Computed values

[PET-OMat-S (machine-learned potential)] triclinic Hf4Zr3C2N5 [No. 1], neutral Hf-site vacancy (site 1 of 4), 42-atom simulation cell, with respect to the elemental phases: formation energy = 2.4 eV
[N12] CrB-type ZrSi, Hf replacing Zr, 1/12 substitution: substitution energy = 0.3 eV